DFT results

Crystal	Symmetry	Case	Method	Result
orthorhombic In4NP3	Amm2	-	PET-MAD-S 1.6 (machine-learned potential)	lowest q = 0 optical phonon frequency ν_opt (minus sign if imaginary) 52.84 1/cm
rhombohedral Ge7S2Se2Te3	R-3m	-	PET-OMat-S (machine-learned potential)	lowest q = 0 optical phonon frequency ν_opt (minus sign if imaginary) -122.3 1/cm
tetragonal Gd3NiAg2	P4/mmm	-	MACE-MPA-0 (machine-learned potential)	lowest q = 0 optical phonon frequency ν_opt (minus sign if imaginary) 42.54 1/cm
tetragonal CaCu2SiSe4	I-42m	on the lattice of CaCu2SiS4	SevenNet-0 (machine-learned potential)	lowest q = 0 optical phonon frequency ν_opt (minus sign if imaginary) -51.21 1/cm
orthorhombic Ba4SSe3	Pmmm	-	PET-MAD-S 1.6+D3(BJ) (machine-learned potential)	lowest q = 0 optical phonon frequency ν_opt (minus sign if imaginary) 57.86 1/cm; direction-averaged lattice contribution to the thermal conductivity at 300 K 6.018 W/(m K); average κ_L at 300 K (isotopically pure) 6.086 W/(m K)
monoclinic Sn2TaNbO7	Cm	+3% uniaxial strain along [001]	r²SCAN	lowest q = 0 optical phonon frequency ν_opt (minus sign if imaginary) 61.21 1/cm; average high-frequency dielectric constant 5.581; direction-averaged n(0) 2.362
cubic KAgGeCl6	F-43m	-	GGA-PBEsol	lowest q = 0 optical phonon frequency ν_opt (minus sign if imaginary) -106.9 1/cm
tetragonal NaIn2SbTe2	I-4m2	-	r²SCAN	lowest q = 0 optical phonon frequency ν_opt (minus sign if imaginary) 31.75 1/cm
SiC	P3m1	-	GGA-PBEsol	lowest q = 0 optical phonon frequency ν_opt (minus sign if imaginary) 163.0 1/cm
trigonal CaPtWO6	P312	on the lattice of SrPtWO6	PET-OMAD-S (machine-learned potential)	lowest q = 0 optical phonon frequency ν_opt (minus sign if imaginary) 105.0 1/cm
monoclinic PbCdSTe	Cm	on the lattice of PbGeSTe	r²SCAN	lowest q = 0 optical phonon frequency ν_opt (minus sign if imaginary) 25.67 1/cm
tetragonal InGa2AlP4	P-42m	+0.5% biaxial strain in the (001) plane	GGA-PBEsol	lowest q = 0 optical phonon frequency ν_opt (minus sign if imaginary) 78.60 1/cm
rhombohedral LaIrH6	R-3m	+2.4% biaxial strain in the (11-20) plane, other dimensions held	r2SCAN+D3(BJ)	lowest q = 0 optical phonon frequency ν_opt (minus sign if imaginary) 60.99 1/cm; average high-frequency dielectric constant 6.046; direction-averaged n(0) 2.459
triclinic CF5NS2	P-1	at 3 GPa	r2SCAN+D3(BJ)	lowest q = 0 optical phonon frequency ν_opt (minus sign if imaginary) 56.93 1/cm
tetragonal NiAuSn	I4/mmm	-	GGA-PBEsol	lowest q = 0 optical phonon frequency ν_opt (minus sign if imaginary) 64.34 1/cm
SiGe	P63mc	+1% biaxial strain in the (10-10) plane, other dimensions held	GGA-PBEsol	lowest q = 0 optical phonon frequency ν_opt (minus sign if imaginary) 62.02 1/cm